Within r2SCAN, NiCu3Ga4Al4 (R3m) is found to have a ρ_calc of 5.78 g cm⁻³, a formation energy ΔE_cp relative to the most competing phases of 37 meV atom⁻¹, a crystal binding energy relative to isolated atoms of 3.73 eV per atom and a DOS at the Fermi level of 0.24 per eV per atom.
YSb3Se6 (P21/c) was studied in r2SCANh, where its calculated E_gap equals 2.1 eV.
Sm₈Bi (I4/mmm) was studied in r2SCAN+rVV10, where its ρ_calc equals 8.05 g cm⁻³, its formation energy ΔE_cp relative to the most competing phases equals 95 meV atom⁻¹ and its DOS at the Fermi level equals 1.23 per eV per atom.
Within PBEsol, SnTa2MoS6 (P6322) (remark: without LO-TO splitting) is found to have a highest phonon wavenumber at q = 0 (without LO–TO splitting) of 412 cm-1.
Within r2SCAN, LiBa₄CeCd₄P₇ (R3m) is found to have a G-modulus of 33 GPa and a tensile modulus of 83 GPa.
Within r2SCAN+D4, WO₂(SeO₃) (P2₁/c) is found to have a lowest optical phonon frequency of 41 cm-1, a top of the phonon spectrum at Γ with the LO–TO correction applied of 1049 cm-1, a total hyperbolic bandwidth of 617 cm-1 and a lowest polar phonon frequency of 76 cm-1.
Within Boltzmann equation in PET-MAD, on a structure that the potential relaxed and DFT didn't, Ag₂Ba₃Ge₂Te₈ (I4̄2d) (temperature: 300) is found to have a mean relative phonon linewidth at room temperature (BTE, machine-learning potential) of 18.55 %.
Mn₃Fe₃Ge₂Te₂ (C2/m) was studied in r2SCAN, where its cell volume per atom equals 17 Å3/atom.